Q: What does r2SCAN+rVV10 give for the Sn(SCN)F (010) surface (space group Pnma, no. 62) (top layer half a layer of Sn(SCN)F, then Sn(SCN)F)?
A: The specific surface energy is 0.23 J m⁻².

Task: estimate the r²SCAN result for the Sc2Ti2O7 (111) surface (space group C2/m, no. 12) (top layer O, then O and Sc).
Answer: specific surface energy 1.03 J m⁻²

Q: What does r²SCAN give for the CaNbO4 (110) surface (space group P-1, no. 2) (top layer O, then O and CaNb)?
A: The specific surface energy is 0.64 J m⁻².

Q: What does r²SCAN give for the orthorhombic yttrium nickelate perovskite (121) surface (top layer 4 O, then O)?
A: The specific surface energy is 1.45 J m⁻².

Task: estimate the r²SCAN result for a (11-20) slab of Li2BeF4 (FLiBe) (space group R-3, no. 148) (top layer half a layer of F, then 2 F and Li2Be).
Answer: specific surface energy 0.53 J m⁻²

Task: estimate the r²SCAN result for the 4H-zinc sulfide (10-10) surface (space group P63mc, no. 186) (top layer ZnS, then Zn2S2).
Answer: specific surface energy 0.65 J m⁻²

Task: estimate the r²SCAN result for the (0001) surface of HoAu3Al7 (space group R-3c) (ending in half a plane of Ho over 3 Al).
Answer: specific surface energy 1.63 J m⁻²

Task: estimate the r²SCAN result for the (100) surface of RbNTeO3F4 (space group P-1) (ending in O over O, half a plane of N2F4 and Rb).
Answer: specific surface energy 0.20 J m⁻²

Q: What does r²SCAN give for the (0001) surface of ScFe6Ge6 (space group P6/mmm) (ending in half a plane of Ge over Ge)?
A: The specific surface energy is 1.40 J m⁻².

Task: estimate the r²SCAN result for the Ba4Hf3O10 (001) surface (space group I4/mmm, no. 139) (top layer O, then Ba).
Answer: specific surface energy 0.57 J m⁻²

Task: estimate the r2SCAN+U result for the Sr2Co(PO4)2 (100) surface (space group P21/c, no. 14) (top layer half a layer of Sr2O2, then PO).
Answer: specific surface energy 0.83 J m⁻²

Q: What does r²SCAN give for the (100) surface of La3AgZn2 (space group P4/mmm) (ending in half a plane of La over AgZn2)?
A: The specific surface energy is 1.13 J m⁻².

Q: What does r²SCAN give for the (111) surface of cubic Rb2TiF6 (space group Fm-3m) (ending in Rb over 3 F)?
A: The specific surface energy is 0.11 J m⁻².

Task: estimate the r2SCAN+U result for the (001) surface of CoSb2O6 (space group P42/mnm) (ending in half a plane of CoO2 over SbO2).
Answer: specific surface energy 1.69 J m⁻²

Task: estimate the r²SCAN result for the LaMgPd2Ge2 (10-12) surface (space group P-3m1, no. 164) (top layer Ge, then LaMgPd2).
Answer: specific surface energy 0.96 J m⁻²

Task: estimate the r²SCAN result for the Ca6Cu2Sn7 (100) surface (space group C2/m, no. 12) (top layer Ca, then Sn).
Answer: specific surface energy 0.83 J m⁻²

Task: estimate the r²SCAN result for the NaCl-type zirconium monoarsenide (110) surface (top layer ZrAs, then ZrAs).
Answer: specific surface energy 1.33 J m⁻²

Q: What does r2SCAN+rVV10 give for the C16H20Cl2FeMnN6O2 (10-1) surface (space group P-1, no. 2) (top layer 3 H, then H)?
A: The specific surface energy is 0.16 J m⁻².

Task: estimate the r²SCAN result for the EuBi2S4 (001) surface (space group Pnma, no. 62) (top layer S, then S and Eu).
Answer: specific surface energy 0.46 J m⁻²

Q: What does r²SCAN give for the BiIrO4 (001) surface (space group P21/c, no. 14) (top layer O, then Bi)?
A: The specific surface energy is 0.76 J m⁻².

Q: What does r²SCAN give for the Fe5Ga2B2 (001) surface (space group Cmce, no. 64) (top layer 2 Fe, then B)?
A: The specific surface energy is 2.20 J m⁻².

Task: estimate the r²SCAN result for the (10-14) surface of NiCu3 (space group R-3m) (ending in NiCu3 over NiCu3).
Answer: specific surface energy 1.73 J m⁻²

Q: What does r²SCAN give for the (11-1) surface of LaAgW2O8 (space group C2/m) (ending in O over O)?
A: The specific surface energy is 0.64 J m⁻².

Q: What does r²SCAN give for the Ba2SrTeO6 (0001) surface (space group R-3, no. 148) (top layer half a layer of Sr, then Ba)?
A: The specific surface energy is 1.08 J m⁻².

Q: What does r²SCAN give for the Ti2NbBi (100) surface (space group P4/mmm, no. 123) (top layer half a layer of NbBi, then 2 Ti)?
A: The specific surface energy is 1.65 J m⁻².

Q: What does r2SCAN+rVV10 give for the (11-2) surface of La6SiP2Se3 (space group C2/m) (ending in La6SiP2Se3 over La6SiP2Se3)?
A: The specific surface energy is 0.78 J m⁻².

Q: What does r2SCAN+rVV10 give for the (010) surface of Sb3AsS6 (space group Pmc21) (ending in S over Sb, S, S and Sb)?
A: The specific surface energy is 0.36 J m⁻².

Task: estimate the r²SCAN result for the Ni5Al3 (221) surface (space group Cmmm, no. 65) (top layer NiAl, then Ni3Al).
Answer: specific surface energy 1.95 J m⁻²

Task: estimate the r²SCAN result for the Sr3In2O6 (103) surface (space group I4/mmm, no. 139) (top layer Sr, then 2 O).
Answer: specific surface energy 1.00 J m⁻²

Q: What does r²SCAN give for the (301) surface of Ba3IrO7 (space group P4/mbm) (ending in 2 O over Ba)?
A: The specific surface energy is 0.55 J m⁻².

Q: What does r2SCAN+U+rVV10 give for a (001) slab of Rb2MnCl4 (rubidium tetrachloromanganate(II)) (space group I4/mmm, no. 139) (top layer Cl, then Rb)?
A: The specific surface energy is 0.17 J m⁻².

Q: What does r2SCAN+rVV10 give for the Ag3TiSe4 (100) surface (space group P-43m, no. 215) (top layer half a layer of Ag, then 2 Se)?
A: The specific surface energy is 0.41 J m⁻².